First-principles data

barium cobaltate in P63/mmc, no. 194 was studied in DFT (r2SCAN), where its ρ_calc equals 6.60 g/cm³, its energy above the convex hull of competing phases equals 96 meV per atom, its E_coh per atom equals 5.01 eV per atom and its N(EF) equals 0.72 per eV per atom. In the lab, BaCoO3 (BaNiO3 type, P63/mmc) shows a density of 6.1 g/cm³.

KLaGeSe4 in P21 was studied in r2SCAN+rVV10, where its theoretical VBM–CBM gap equals 2.0 eV.

PdICl in Pc was studied in hybrid DFT (HSE06), where its theoretical VBM–CBM gap equals 1.6 eV.

manganese(II) molybdate in I41/a, no. 88 was studied in hybrid DFT (HSE06), where its theoretical VBM–CBM gap equals 3.5 eV.

Within DFT (PBE), LiMgAuGe in F-43m is found to have a net magnetization of 0.0 μB per atom.

Within DFT (PBE), LiCo6Si4P2 in P6/mmm, no. 191 is found to have a formation energy per atom of -0.5 eV per atom.

Within hybrid DFT (HSE06), Ca2CdCl6 in C2/c is found to have a theoretical VBM–CBM gap of 5.2 eV.

Within DFT (PBEsol), SrAgP in P63/mmc, no. 194 is found to have a formation energy per atom of -0.8 eV per atom.

GdRhIn2 in Cmcm, no. 63 was studied in DFT (r2SCAN), where its net magnetization equals 1.9 μB per atom.

Within DFT (r2SCAN), LiLuSi in P-62m, no. 189 (non-spin-polarized) is found to have a compression modulus of 69 GPa.

Within hybrid DFT (HSE06), ThTiCl8 in C2 is found to have a theoretical VBM–CBM gap of 3.5 eV.

Ta2RuOsP2 in Pmc21, no. 26 was studied in DFT (r2SCAN), where its formation energy per atom equals -0.7 eV per atom.

AgHgAsTe3 in Cc, no. 9 was studied in r2SCAN+rVV10, where its ρ_calc equals 7.25 g/cm³, its energy above the convex hull of competing phases equals 14 meV per atom and its E_coh per atom equals 2.48 eV per atom.

Within DFT (r2SCAN), BeB7 in Cm is found to have a formation energy per atom of -0.1 eV per atom.

Within r2SCAN+U, manganous sulfite in R-3, no. 148 is found to have a net magnetization of 0.0 μB per atom.

Within DFT (r2SCAN), glaserite-type rubidium lutetium double phosphate is found to have a net magnetization of 0.0 μB per atom.

La2GeAs in Cmcm, no. 63 was studied in r2SCAN+rVV10, where its mean atomic volume equals 28 Å³ per atom.

Li2Ir6B in Fm-3m, no. 225 was studied in DFT (r2SCAN), where its mean atomic volume equals 13 Å³ per atom.

Al3CrV2O12 in C2/m, no. 12 was studied in DFT (r2SCAN), where its ρ_calc equals 3.74 g/cm³, its energy above the convex hull of competing phases equals 44 meV per atom and its E_coh per atom equals 5.90 eV per atom.

rubidium tetraselenotungstate in C2/m, no. 12 was studied in DFT (PBE), where its ρ_calc equals 3.86 g/cm³, its energy above the convex hull of competing phases equals 26 meV per atom and its E_coh per atom equals 3.74 eV per atom.

GdPt2Ge2 in P4/nmm, no. 129 was studied in DFT (r2SCAN), where its formation energy per atom equals -0.9 eV per atom.

Within r2SCAN+U, LiFeRuO4 in Cm, no. 8 is found to have a formation energy per atom of -1.6 eV per atom.

Within HSEsol, NaCdSb in P63/mmc is found to have a theoretical VBM–CBM gap of 0.7 eV.

Within DFT (r2SCAN), half-Heusler HfPdSn in F-43m is found to have a compression modulus of 135 GPa.